Calculated properties

PBEsol on HSE06 geometries predicts that a vacancy of B next to a vacancy of N in BN (space group F-43m) (charge +1, spin 1/2, about Cs symmetry, nucleus: B with 4 N at 1.52 to 1.59 Å, 1.52 Å from the atom with the most spin) has an isotropic ¹¹B hyperfine coupling constant of -11.5 MHz, an axial part b of the boron-11 hyperfine tensor (where A∥ = a + 2b) of 1.89 MHz, an e²qQ/h for ¹¹B of 0.45 MHz and a spin density integrated over the atom's Voronoi cell of -0.002 electrons.